Calculated properties

rhombohedral LuBiO₂ in R3̄m, (101̄1) slab, terminated by a half-occupied layer of Bi over O by r2SCAN => work function φ 4.05 eV
monoclinic HfO₂ in P2₁/c, Mg at an interstitial site, at the allowed chemical potentials that minimize its formation energy by r2SCAN with HSE06 band edges (remark: further charges may be stable) => formation energy with the Fermi level at midgap 0.12 eV
tetragonal CaCo₂Ge₂ in I4/mmm, (101) slab, terminated by Ge over Co by r2SCAN => half the trace of the surface stress tensor (tensile positive) 0.2 N/m
orthorhombic Mg₂GaPN₄ in Pmn2₁, Ga vacancy by r2SCAN with HSE06 band edges => E(2-/3-) - E_VBM 2.47 eV, E_CBM - E(2-/3-) 1.58 eV
tetragonal As₂O₅ in P4₁2₁2, H at an interstitial site by r2SCAN with HSE06 band edges (remark: further charges may be stable) => number of unpaired electrons (q = +1) 0.00, number of unpaired electrons (q = 0) 1
Ca2BiPtO6 in P21/c by r2SCAN => calculated energy gap including spin-orbit interaction 0.00 eV
orthorhombic YAlGeO₅ in Pbam, (201) slab, terminated by O over O by r2SCAN => outward shift δz of outer O atoms with respect to mid-slab 0.11 Å
orthorhombic Sr₃AlP₃ in Cmce, La replacing Sr, 16g position, fractional coordinates 0.18, 0.18, 0.87, growth environment where the defect forms most readily by r2SCAN+rVV10 with HSE06 band edges => defect formation energy of the +1 charge state for EF at the valence band edge -0.81 eV, defect formation energy of the -1 charge state for EF at the valence band edge 3.00 eV
monoclinic BaV(PO₄)₂ in C2/m, (100) slab, terminated by O over O by r2SCAN+U => half the trace of the surface stress tensor (tensile positive) 1.9 N/m
monoclinic BS₂ in P2₁/c, Br replacing S, 4e (0.24, 0.03, 0.27) by r2SCAN+rVV10 with HSE06 band edges => number of unpaired electrons (q = +1) 0.00, number of unpaired electrons (q = 0) 1, number of unpaired electrons (q = -1) 0.00
MgCoP4O12 in C2/c, (100) surface, ending in O (out of PO) over half a plane of Co, O, P (out of PO) and O by r2SCAN+U => energy of occupied surface states above the valence band maximum 0.29 eV, energy of the lowest unoccupied surface state below the CBM 0.29 eV, half the trace of the surface stress tensor (tensile positive) 0.6 N/m
Rb2Co3S4 in Ibam, (112) surface, ending in half a plane of Co over RbS by r2SCAN => surface energy γ 0.47 J/m^2
MgHgSn2As4 in I-4, C on As's site by r2SCAN+rVV10 with HSE06 band edges => acceptor ionization energy (0/-) 0.01 eV, E_CBM - E(0/-) 0.44 eV
rhombohedral Ba₂NF in R3̄m, (101̄4) slab, terminated by Ba over NF, from the bulk band edges by r2SCAN => electron affinity χ 0.88 eV
orthorhombic Al₅As₃S₃ in Pmm2, S vacancy, Wyckoff position 2h (0.5, 0.34, 0.27) by r2SCAN with HSE06 band edges => number of unpaired electrons (q = +2) 0.00, number of unpaired electrons (q = 0) 0.00, number of unpaired electrons (q = -1) 1, number of unpaired electrons (q = -2) 0.00
orthorhombic HgCd₂Te₃ in Cmc2₁, In replacing Cd, at the allowed chemical potentials that minimize its formation energy by r2SCAN+rVV10 with HSE06 band edges => defect formation energy of the +1 charge state for EF at the valence band edge -0.52 eV, defect formation energy of the 0 charge state for EF at the valence band edge 0.54 eV, defect formation energy of the -1 charge state for EF at the valence band edge 2.10 eV
X2-Y2SiO5 in C2/c, interstitial O, in the growth that favours it most by r2SCAN with HSE06 band edges (remark: further charges may be stable) => defect formation energy of the +2 charge state for EF at the valence band edge 0.09 eV, defect formation energy of the +1 charge state for EF at the valence band edge 1.06 eV, defect formation energy of the 0 charge state for EF at the valence band edge 2.15 eV, defect formation energy of the -1 charge state for EF at the valence band edge 5.17 eV, defect formation energy of the -2 charge state for EF at the valence band edge 8.05 eV
antiperovskite K₃OBr by r2SCAN+rVV10 => energy above the convex hull 3 meV atom⁻¹, cohesive energy Ec 2.94 eV atom⁻¹, ρ 2.59 g/cc
orthorhombic BiVO₄, Cl replacing O, on the 8d position, fractional coordinates 0.15, 0.31, 0.04 by r2SCAN with HSE06 band edges => number of unpaired electrons (q = +1) 0.00, number of unpaired electrons (q = 0) 1
trigonal Zn₂TeSe in P3m1, Se on the Zn site, 1b site (1/3, 2/3, 0.47) by r2SCAN+rVV10 with HSE06 band edges (remark: further charges may be stable) => number of unpaired electrons (q = +2) 0.00, number of unpaired electrons (q = +1) 1, number of unpaired electrons (q = 0) 0.00, number of unpaired electrons (q = -2) 0.00
tetragonal LiGeBO₄ in I4̄, H at an interstitial site, at the allowed chemical potentials that minimize its formation energy by r2SCAN with HSE06 band edges => formation energy with the Fermi level at midgap 1.18 eV
orthorhombic MgB₇ in Imma, (110) slab, terminated by a half-occupied layer of B over Mg by r2SCAN => work function φ 3.57 eV
monoclinic Hf₂RhIrAs₂ in Pm, As vacancy, crystallographic site 1b, atomic coordinates (0.62, 0.5, 0.38) by r2SCAN with HSE06 band edges => E(+/0) - E_VBM 0.45 eV, donor ionization energy (+/0) 0.11 eV
Zr2Cu in I4/mmm, dilute Sb solute by r2SCAN (remark: it replaces Cu) => solution energy E_sol at solute saturation 1.30 eV, volume difference relative to the pure host 13.6 Å³ per solute atom